Computed values

| crystal | space group | theory | ħω_p [eV] | rms Fermi velocity ⟨v_F²⟩^(1/2) [×10⁵ m/s] | ρλ [×10⁻¹⁶ Ω m²] | minimum unscreened plasma frequency [eV] | largest principal plasma frequency [eV] | resistivity × MFP along the best axis [×10⁻¹⁶ Ω m²] |
|---|---|---|---|---|---|---|---|---|
| GeMnMo | No. 139 | DFT (r2SCAN) | 2.65 | 2.95 | 22.6 | 1.36 | 3.10 | 16.8 |